{"formula": "(10-10)-oriented intermetallic Ti₅Sn₄ surface", "sg": "P6₃/mcm, No. 193", "xc": "DFT (r2SCAN)", "work function φ [eV]": 4.5}
{"formula": "Ra₅YO₆ (radium yttrium oxide)", "sg": "C2/m, No. 12", "case": "(021) surface plane", "xc": "DFT (r2SCAN)", "work function φ [eV]": 2.4}
{"formula": "(10-14)-oriented intermetallic CaGaSn surface", "sg": "P6₃/mmc, No. 194", "xc": "DFT (r2SCAN)", "work function φ [eV]": 4.0}
{"formula": "LiRh₂Sb (lithium rhodium antimonide)", "sg": "Fm-3m, No. 225", "case": "(111) surface plane", "xc": "DFT (r2SCAN)", "work function φ [eV]": 3.2}
{"formula": "Ni₂₁Pb₂P₆ (nickel lead phosphide)", "sg": "Fm-3m, No. 225", "case": "(111) surface plane, non-spin-polarized", "xc": "DFT (r2SCAN)", "work function φ [eV]": 4.6}
{"formula": "BaCu₄As₂ (barium copper arsenide)", "sg": "R-3m, No. 166", "case": "(0001) surface plane", "xc": "DFT (r2SCAN)", "work function φ [eV]": 4.0}
{"formula": "(120)-oriented intermetallic MgAg₇Zn₄ surface", "sg": "P-1, No. 2", "xc": "DFT (r2SCAN)", "work function φ [eV]": 4.5}
{"formula": "(111)-oriented intermetallic ScIr₂In surface", "sg": "P4/mmm, No. 123", "xc": "DFT (r2SCAN)", "work function φ [eV]": 4.7}
{"formula": "(103)-oriented T′-La₂PdO₄ surface", "sg": "I4/mmm, No. 139", "xc": "DFT (r2SCAN)", "work function φ [eV]": 4.7}
{"formula": "Mg4Ag3Tl", "sg": "P4/mmm", "case": "(001) surface", "xc": "DFT (r2SCAN)", "work function φ [eV]": 4.0}
{"formula": "Nb₆GaC₄ (niobium gallium carbide)", "sg": "Cmcm, No. 63", "case": "(130) surface plane", "xc": "DFT (r2SCAN)", "work function φ [eV]": 4.0}
{"formula": "Nb2Cr2C3", "sg": "R-3m", "case": "(0001) surface, no spin", "xc": "r²SCAN+rVV10", "work function φ [eV]": 4.4}
{"formula": "(112)-oriented intermetallic Y₃In₅ surface", "sg": "Cmcm, No. 63", "xc": "DFT (r2SCAN)", "work function φ [eV]": 4.0}
{"formula": "ZrBeSi (zirconium beryllium silicide)", "sg": "P6₃/mmc, No. 194", "case": "(11-24) surface plane", "xc": "DFT-PBEsol", "work function φ [eV]": 4.2}
{"formula": "(310)-oriented A15 Mo₃Al surface", "sg": "Pm-3n, No. 223", "xc": "DFT (r2SCAN)", "work function φ [eV]": 4.4}
{"formula": "ScRuP (scandium ruthenium phosphide)", "sg": "P-62m, No. 189", "case": "(20-21) surface plane", "xc": "DFT (r2SCAN)", "work function φ [eV]": 3.9}
{"formula": "(11-23)-oriented Zr₆ON surface", "sg": "R-3, No. 148", "xc": "DFT (r2SCAN)", "work function φ [eV]": 3.7}
{"formula": "MoRhSi (molybdenum rhodium silicide)", "sg": "Pnma, No. 62", "case": "(111) surface plane", "xc": "DFT (r2SCAN)", "work function φ [eV]": 4.5}
{"formula": "(201)-oriented intermetallic Zr₆PtSn surface", "sg": "Pm-3, No. 200", "xc": "DFT (r2SCAN)", "work function φ [eV]": 3.7}
{"formula": "Zr₅MoN₆ (zirconium molybdenum nitride)", "sg": "C2/m, No. 12", "case": "(10-1) surface plane", "xc": "DFT (r2SCAN)", "work function φ [eV]": 2.2}
{"formula": "KPd₅Sb₃ (potassium palladium antimonide)", "sg": "Cmcm, No. 63", "case": "(021) surface plane", "xc": "DFT (r2SCAN)", "work function φ [eV]": 3.7}
{"formula": "Zr2Ni3Si", "sg": "P63/mmc", "case": "(11-20) surface, no spin", "xc": "DFT-PBEsol", "work function φ [eV]": 4.5}
{"formula": "(051)-oriented alpha-ZrSb₂ surface", "xc": "DFT (r2SCAN)", "work function φ [eV]": 4.4}
{"formula": "NbRuP (niobium ruthenium phosphide)", "sg": "Pnma, No. 62", "case": "(101) surface plane", "xc": "DFT (r2SCAN)", "work function φ [eV]": 4.0}
{"formula": "Fe3Co", "sg": "P4/mmm", "case": "(111) surface", "xc": "RPBE", "work function φ [eV]": 4.6}
{"formula": "6H-BaRuO3", "sg": "P63/mmc", "case": "(11-22) surface", "xc": "DFT (r2SCAN)", "work function φ [eV]": 4.2}
{"formula": "(132)-oriented intermetallic MnCo₅Al₆ surface", "sg": "Cmmm, No. 65", "xc": "DFT (r2SCAN)", "work function φ [eV]": 4.7}
{"formula": "AgTe₅ (silver telluride)", "sg": "Cmcm, No. 63", "case": "(021) surface plane", "xc": "DFT (r2SCAN)", "work function φ [eV]": 4.7}
{"formula": "(01-12)-oriented intermetallic Ti₂Mn₄Al₃ surface", "sg": "P-3m1, No. 164", "xc": "DFT (r2SCAN)", "work function φ [eV]": 3.7}
{"formula": "Zr₄N (zirconium nitride)", "sg": "Cmce, No. 64", "case": "(221) surface plane", "xc": "DFT (r2SCAN)", "work function φ [eV]": 3.7}
{"formula": "(114)-oriented intermetallic NiAl₂ surface", "sg": "I4/mmm, No. 139", "case": "non-spin-polarized", "xc": "DFT (r2SCAN)", "work function φ [eV]": 4.6}
{"formula": "(221)-oriented intermetallic Ta₂WSn surface", "sg": "P4₂/mmc, No. 131", "xc": "DFT (r2SCAN)", "work function φ [eV]": 4.1}